PBEsol gives Hf_{Ti} (11-fold site) in Ti (space group P6/mmm) (11.1% Hf substitution) a density of states N(E) averaged over approximately E_F ± 0.4 eV of 1.146 states/eV per atom.

PBE+D3(BJ) predicts that Cl_{O} in CuO (space group P4₂/mmc) (25% Cl doping, +1% biaxial strain in the (001) plane) has a density of states N(E) averaged over approximately E_F ± 0.4 eV of 0.619 states/eV per atom.

r²SCAN predicts that N substituting for C in tetragonal LaC2 (space group I4/mmm) (1 in 16) has a density of states N(E) averaged over approximately E_F ± 0.4 eV of 0.324 states/eV per atom.

PBEsol gives Ta₄VC₅ (space group R3̄m) a density of states N(E) averaged over approximately E_F ± 0.4 eV of 0.384 states/eV per atom.